Q: What does r2SCAN+rVV10 give for the reaction Mo(cht)(CO)3 → C10H7MoO3* + H* (by C-H scission; Mo(cht)(CO)3 = tricarbonyl(cycloheptatriene)molybdenum) on Cu2O(100) with 5.6×10¹⁴ cm⁻² bridging OH (copper native oxide model) (1.43 nm² surface unit cell)?
A: The dTS(H–O) of the bond formed in the reaction is 1.33 Å, the dTS(C–Cu) of the bond formed in the reaction is 1.97 Å, the C–H separation at the saddle point for the bond that breaks is 1.34 Å and the lower bound on the imaginary frequency of the transition state is 945 cm-1.

Q: What does rev-vdW-DF2 with HSE06 band edges give for interstitial H in CuAu-ordered GaAlAs2 [P-4m2] (ordered compound, μi set to the pure elements) (remark: a lower state may be missing; not checked against measurements)?
A: The defect formation energy at mid-gap is 1.20 eV and the energetically most favorable charge state, Fermi level halfway between VBM and CBM is -1 e.

Task: estimate the r2SCAN+rVV10 result for dicarbonyl(cyclopentadienyl)(ethyl)ruthenium adsorbed on OH- and NH-terminated β-Si3N4(0001) (6.0 OH/nm², 6.0 NH/nm²) (1.50 nm² surface unit cell) (remark: the slab has a lower form).
Answer: shortest oxygen–hydrogen distance, from the molecule to the surface 2.10 Å and Bader charge of the adsorbate 0.00 e

Task: estimate the a mean-field microkinetic model on rev-vdW-DF2 (worse than guessing on published processes) result for thermal ALD of Mo on Mo(110) from Mo(C6H6)(CO)3, then O2, then CH3OH (doses: 10 Pa for 2 s then 100 Pa for 10 s then 100 Pa for 10 s, with 5 s purges) (remark: this model missed its lab check; the model has no sink for the precursor's carbon, so any that stays limits growth; saturation is unsure, as dense layers rebuild the surface; self-limited growth).
Answer: net Mo growth per cycle at 300 °C 0.28 atoms/nm²

Q: What does HSE06 on r2SCAN geometries give for a Ga atom (bonded to 4 O at 1.83 to 1.89 Å) (the lower in coupling of 2 such) in non-crystalline In–Ga–Zn oxide with [In]:[Ga]:[Zn] = 3:1:2 (quenched structure 5, no defects) (remark: such values missed their lab check; a learned potential made the glass)?
A: The ⁷¹Ga quadrupolar coupling constant C_Q is 15.8 MHz.

Q: What does DD-r2SCAN + one-dimensional multiphonon theory with HSE06 coupling give for a Ga-on-As antisite in CuAu-I ordered InGaAs2 [P-4m2] (spin-polarized, total moment 0 μB at charge state 0 and 1 μB at charge state -1) (remark: from an extrapolated curve; other routes probably dominate; such values missed their lab check badly, and real capture can be far faster)?
A: The direct nonradiative multiphonon hole capture cross section at T = 300 K, initial charge state -1 is 1.6e-16 cm².

Q: What does r2SCAN + T-matrix and Boltzmann transport give for Ag substituting for C in 4H-SiC (4H structure, h site of the C sublattice, defect charge +3, 1 × 10^20 defects per cm³, scattering by free carriers omitted) (remark: this method missed its lab check on dopants that give free carriers; the defect's scattering is probably a little low)?
A: The κ_lat perpendicular to c at 300 K is 153 W/mK and the κph(300 K) along c is 138 W/mK.

Task: estimate the transition-state theory on RPBE with r2SCAN+rVV10's prefactor result for a single Cu adatom on Ta(110) with Al in a quarter of its top layer (remark: not checked against measurements; the added element's arrangement is assumed).
Answer: k_hop per path along the easiest direction (T = 25 °C) 90000 s⁻¹, k_hop per path along the easiest direction (T = 100 °C) 2.6e+06 s⁻¹, k_hop per path along the easiest direction (T = 250 °C) 1.2e+08 s⁻¹ and k_hop per path along the easiest direction (T = 400 °C) 1e+09 s⁻¹

Task: estimate the HSE06 + one-dimensional multiphonon theory result for Si substituting for N in wurtzite GaN (spin-polarized, total moment 0 μB at charge state +5 and 1 μB at charge state +4) (remark: it has rearranged away from the named sites; one charge is never the lowest (negative U); the same atoms are lower as another defect; an unsure charge correction; the carrier changes its orbital on the way; from an extrapolated curve; other routes probably dominate; such values missed their lab check badly, and real capture can be far faster).
Answer: direct non-radiative multiphonon capture cross-section for electrons at 300 K, defect initially in charge state +5 2.7e-21 cm², direct non-radiative multiphonon capture cross-section for electrons at 150 K, defect initially in charge state +5 6.4e-22 cm², direct non-radiative multiphonon capture cross-section for electrons at 450 K, defect initially in charge state +5 1.3e-20 cm², nonradiative electron capture coefficient at 300 K, direct multiphonon emission, for a center initially in charge state +5 7.1e-14 cm³/s and thermal activation energy of σn near 300 K, electron capture at q = +5 0.08 eV

Task: estimate the DFT-PBEsol result for S at the Cu site of the metastable Σ5 (310)[001] symmetric tilt boundary in θ-phase CuAl2 (0.91 nm² per solute atom) (remark: not checked against measurements).
Answer: free-surface minus interface segregation energy per solute atom (Rice-Wang, negative = embrittling), with the most stable site on either fracture surface -0.85 eV

Task: estimate the PBEsol on r2SCAN+rVV10 geometries result for SrTiO3 in the perovskite structure with 1 La and 1 Al substituting for Sr and Ti, respectively, per 4 f.u. (lowest arrangement found, (110) film clamped to the lattice of SrRuO3, space group P1, pseudocubic axes a ≤ b) (remark: not checked against measurements; for one orientation of the dopants; its symmetry isn't settled).
Answer: ⟨Z*aa⟩ of Ti 6.62 e, average Z*bb(Ti) 6.36 e, mean Ti Born charge Z* parallel to the c axis 6.44 e, ⟨Z*aa⟩ of Al 3.86 e, average Z*bb(Al) 3.94 e and mean Al Born charge Z* parallel to the c axis 3.99 e

Task: estimate the DFT-HSE06 result for near-interface V_O in a SiO2/Si3N4 stack (at a depth of 1.5 Å in amorphous SiO2 from interface 1, 2-fold coordinated by Si) (remark: one site in one model; includes a wider rearrangement of the stack; the carrier is trapped on other atoms nearby; not converged with the cell's size; this method missed its lab check).
Answer: defect effective U parameter centered on charge state +1 -2.08 eV

Task: estimate the DFT-HSE06 result for Rh on W's site in free-standing monolayer 2H-WSe2.
Answer: ground-state charge for electron chemical potential at midgap 0.00 e, highest thermodynamically stable charge state 1 e and lowest thermodynamically stable charge state -1 e

Task: estimate the DFT-HSE06 result for S substituting for O in α-quartz SiO2 (lowest-energy configuration for each charge state) (remark: not checked against measurements).
Answer: relaxation volume in charge state +1 with the Fermi level at the valence band maximum 11.1 Å3 and defect relaxation volume in charge state +1 at EF = E_CBM 28.0 Å3

Task: estimate the a collision-limit estimate on CCSD(T)//PBE0-D3(BJ) result for the gas-phase reaction MoCp(allyl)(CO)2 → Mo(allyl)(CO)2 + Cp (remark: not checked against measurements; a ground state's spin is unsure).
Answer: log10 of an upper bound on the high-pressure rate constant in s⁻¹ at 200 °C -33.4, log10 of an upper bound on the high-pressure rate constant in s⁻¹ at 300 °C -23.9 and log10 of an upper bound on the high-pressure rate constant in s⁻¹ at 400 °C -17.1

Task: estimate the CCSD(T)//ωB97X-D3(BJ) result for the MoO2 + Cl channel of gas-phase MoO2Cl dissociation (remark: not checked against measurements; some of this molecule's thresholds have a large triples correction).
Answer: energy required to break the bond at T = 0 K 4.60 eV

Task: estimate the RPBE on r2SCAN+rVV10 geometries result for a wurtzite Al0.75Y0.25N(0001) film sandwiched between N-terminated NbN(111) electrodes under short-circuit conditions (8 cation planes in the film, cation-ordered with zigzag chains of the minority species, lattice mismatch taken up by straining the rock-salt NbN, sharp-interface monodomain model) (remark: the same calculation in r2SCAN+rVV10 missed its lab check; the electrode is strained by up to 7.4%; an electrode reconstructed; includes any change in the interface's bonding).
Answer: electron barrier change ΔΦn upon polarization switching (away from the electrode minus toward it) 0.30 eV

Task: estimate the RPBE//rev-vdW-DF2 result for CH3O-covered Si-terminated Mo5Si3(110) (1.01 nm² surface supercell) (remark: not checked against measurements; the surface itself rearranges; at best metastable in rev-vdW-DF2; may be far too high, as forms that rebuild the surface were set aside).
Answer: average formation energy ΔE_form per adsorbed species at 13.9 adsorbates/nm², with gaseous CH4, H2O and H2 as references 2.32 eV

Q: What does ωB97M-V//ωB97X-D3(BJ) give for the gas-phase dissociation SnFBr2⁻ → SnBr2⁻ + F (remark: not checked against measurements)?
A: The E_diss at 0 K is 5.31 eV.

Task: estimate the rev-vdW-DF2 result for isolated silver adatom on an unsupported 2H-MoSe2 monolayer (remark: such values missed their lab check).
Answer: (+/0) donor level above the valence band 0.47 eV, (+/0) donor level below the conduction band 1.03 eV, vacuum-referenced (+1/0) charge transition level -5.07 eV, (0/-) acceptor level above the valence band 1.54 eV, (0/-) acceptor level below the conduction band -0.04 eV and vacuum-referenced (0/-1) charge transition level -4.00 eV

Task: estimate the HSE06 + Boltzmann transport with a constant mean free path result for D019 WIr3 (structure optimized with r2SCAN) (remark: the same calculation in r2SCAN missed its lab check; a component's sign depends on the scattering that is assumed).
Answer: weak-field ordinary Hall coefficient at 295 K with the magnetic field along the a axis -1.00 ×10⁻¹⁰ m³/C, RH (ordinary, B → 0, B ∥ c, T = 295 K, negative if electron-like) 2.89 ×10⁻¹⁰ m³/C and orientationally averaged weak-field ordinary Hall coefficient at 295 K 0.297 ×10⁻¹⁰ m³/C

Q: What does LAK on r2SCAN geometries give for a Zn atom (bonded to 4 O; 3.03 Å from the defect) at an O vacancy holding two H (charge +2; as one H on metal and a hydroxyl; the missing O was bonded to 2 In and 2 Zn; nearest metals Zn at 1.8 Å, In at 2.1 Å, In at 2.4 Å, Zn at 3.0 Å and Ga at 3.4 Å) in non-crystalline In–Ga–Zn oxide with [In]:[Ga]:[Zn] = 1:1:2 (remark: such values missed their lab check; a learned potential made the glass)?
A: The ⁶⁷Zn C_Q is 31.7 MHz.

Q: What does binary-encounter-Bethe (BEB) theory on Hartree-Fock orbitals with an ωB97M-V threshold give for gaseous SiF2Br (name: bromodifluorosilyl radical) (remark: not checked against measurements)?
A: The total electron-impact ionization cross section at 70 eV is 7.73 Å², the total electron-impact ionization cross section at 100 eV is 7.70 Å², the total electron-impact ionization cross section at 200 eV is 6.35 Å², the total electron-impact ionization cross section at 500 eV is 3.87 Å² and the total electron-impact ionization cross section at 1000 eV is 2.39 Å².

Task: estimate the one-shot HSE06 on r2SCAN+rVV10 orbitals and geometries result for a slab model of the monoclinic HfO2 (011) surface (P21/c, free-standing, 3 cation layers) (zero adsorbate coverage) (remark: not checked against measurements; the k-mesh can miss a band edge).
Answer: ionization energy of the surface with the higher vacuum level 7.93 eV, ionisation energy on the lower-vacuum-level side 7.28 eV, electron affinity of the surface with the higher vacuum level 2.87 eV, electron affinity of the surface with the lower vacuum level 2.22 eV and computed E_gap (counting any surface states) 5.06 eV